Crystal; Symmetry; Case; Theory; Result; experiment
CaCo2O4; Pmmn; -; DFT-r2SCAN; "density 4.95 g/cm³; energy above competing phases 70 meV/atom; cohesive energy 5.15 eV/atom"; -
NbNiGe; Pnma, No. 62; -; DFT-r2SCAN; "density 8.78 g/cm³; energy above competing phases -99 meV/atom; cohesive energy 5.52 eV/atom; states at Fermi level 0.55 per eV per atom"; -
ThTc₂Si₂; I4/mmm, No. 139; -; DFT-r2SCAN; "density 9.04 g/cm³; energy above competing phases -1 meV/atom; cohesive energy 6.25 eV/atom; states at Fermi level 0.89 per eV per atom"; -
cesium calcium phosphate; P6₃, No. 173; -; DFT-r2SCAN; "density 3.29 g/cm³; energy above competing phases 51 meV/atom; cohesive energy 5.30 eV/atom"; -
MnRhAs; P6̄2m, No. 189; -; DFT-r2SCAN; "density 8.58 g/cm³; energy above competing phases -19 meV/atom; cohesive energy 4.36 eV/atom; states at Fermi level 0.54 per eV per atom"; -
RbBaBiF₆; Imm2, No. 44; -; DFT-r2SCAN; "density 5.47 g/cm³; energy above competing phases 29 meV/atom; cohesive energy 4.37 eV/atom"; -
AcCo; Cmcm, No. 63; spin-unpolarized; DFT-PBE; "density 8.89 g/cm³; cohesive energy 4.33 eV/atom; states at Fermi level 0.80 per eV per atom"; -
AcTlSi; Imma, No. 74; -; DFT-r2SCAN; "density 9.00 g/cm³; cohesive energy 3.89 eV/atom; states at Fermi level 0.27 per eV per atom"; -
Hg₅In₂Te₈; P4̄m2, No. 115; -; DFT-PBE; "density 6.56 g/cm³; energy above competing phases 49 meV/atom; cohesive energy 1.84 eV/atom; states at Fermi level 0.08 per eV per atom"; Hg5In2Te8 (cubic, sphalerite type, F-43m): density 7.4069 g/cm³ (calculated from lattice parameter)
cesium alanate; I4₁/amd, No. 141; -; DFT-r2SCAN; "density 2.39 g/cm³; energy above competing phases -20 meV/atom; cohesive energy 2.57 eV/atom"; -
SmSI; R3̄m, No. 166; -; rev-vdW-DF2; "density 5.26 g/cm³; energy above competing phases 6 meV/atom"; density 5.25 g/cm³ (rhombohedral, direct density measurement)
Ti3Ge; I-4; -; DFT-PBEsol; "density 5.52 g/cm³; states at Fermi level 1.20 per eV per atom"; -
ThRhZn; Pnma, No. 62; -; DFT-r2SCAN; "density 11.03 g/cm³; energy above competing phases 5 meV/atom; cohesive energy 5.05 eV/atom; states at Fermi level 0.50 per eV per atom"; -
Zr3Mn3BeAs2; P-62m; -; DFT-r2SCAN; "density 6.84 g/cm³; cohesive energy 4.78 eV/atom; states at Fermi level 0.257 per eV per atom"; -
Cs₂Ni₃Se₄; Fmmm, No. 69; -; DFT-PBE; "density 4.90 g/cm³; energy above competing phases -70 meV/atom; cohesive energy 3.57 eV/atom"; -
CuSnF₆; P1̄, No. 2; -; DFT-r2SCAN; "density 4.68 g/cm³; energy above competing phases -50 meV/atom; cohesive energy 3.93 eV/atom"; -
sodium hydroxide; P2₁, No. 4; -; r²SCAN+rVV10; density 2.34 g/cm³; NaOH (Cmcm): density 2.03 g/cm³
SbB₃O₆; C2, No. 5; -; DFT-r2SCAN; "density 3.76 g/cm³; energy above competing phases -26 meV/atom; cohesive energy 6.10 eV/atom"; -
BaPbHf2O6; R3; -; DFT-r2SCAN; "density 9.18 g/cm³; energy above competing phases 14 meV/atom; cohesive energy 6.68 eV/atom"; -
MgMo₂S₇; P4̄2₁m, No. 113; -; r²SCAN+rVV10; "density 2.56 g/cm³; energy above competing phases 393 meV/atom; cohesive energy 4.08 eV/atom"; -
Cs₂LiScBr₆; P6₃mc, No. 186; -; r²SCAN+rVV10; "density 4.21 g/cm³; energy above competing phases -18 meV/atom; cohesive energy 3.66 eV/atom"; -
Hf₄Ni₂C; Fd3̄m, No. 227; -; DFT-r2SCAN; "density 12.62 g/cm³; energy above competing phases 54 meV/atom; cohesive energy 6.62 eV/atom; states at Fermi level 0.64 per eV per atom"; -
SmMg2Zr; Fm-3m; -; DFT-r2SCAN; "density 4.77 g/cm³; energy above competing phases 134 meV/atom; states at Fermi level 0.77 per eV per atom"; -
KBaPt₄; F4̄3m, No. 216; -; DFT-PBE; "density 12.71 g/cm³; energy above competing phases -62 meV/atom; cohesive energy 4.69 eV/atom; states at Fermi level 0.31 per eV per atom"; -
ZrGa₃; Pm3̄m, No. 221; -; DFT-r2SCAN; "density 7.29 g/cm³; energy above competing phases 40 meV/atom; cohesive energy 4.03 eV/atom; states at Fermi level 0.36 per eV per atom"; -
Bi₂MgS₄; R3̄m, No. 166; -; r²SCAN+rVV10; "density 5.70 g/cm³; energy above competing phases 49 meV/atom; cohesive energy 3.49 eV/atom"; -
Li₂MgO₂; I2₁2₁2₁, No. 24; -; DFT-r2SCAN; "density 2.35 g/cm³; cohesive energy 4.37 eV/atom"; -
AuGaO2; R-3m; -; r²SCAN+rVV10; "density 10.42 g/cm³; cohesive energy 4.51 eV/atom"; -
Y2Ti5N8; P-1; -; DFT-r2SCAN; "density 5.11 g/cm³; energy above competing phases 122 meV/atom; cohesive energy 6.40 eV/atom; states at Fermi level 0.27 per eV per atom"; -
BaLaCu₄; P6/mmm, No. 191; -; DFT-r2SCAN; "density 6.51 g/cm³; energy above competing phases 24 meV/atom; cohesive energy 3.69 eV/atom; states at Fermi level 0.63 per eV per atom"; -
zinc cobaltite; Fd3̄m, No. 227; -; DFT-r2SCAN; "density 6.27 g/cm³; energy above competing phases -58 meV/atom; cohesive energy 4.68 eV/atom"; -
Cs₃KF₄; Pm3̄m, No. 221; -; DFT-r2SCAN; "density 4.17 g/cm³; energy above competing phases 41 meV/atom; cohesive energy 3.63 eV/atom"; -